Calculated properties

formula  symmetry  functional  remark  volume [Å^3/atom]
Mo₂Cr₂CN₃  P3m1, trigonal  DFT (PBE)  doubtful  9